Ba3SnGe2O8 [P-3m1] / r2SCAN meta-GGA / K/G 2.85 / speed of longitudinal sound waves 4.40 km/s / v$_{t}$ 2.15 km/s / average sound speed v$_{avg}$ 2.42 km/s / Debye temp. 281 K / glass limit of κ$_{lat}$ 0.74 W/m-K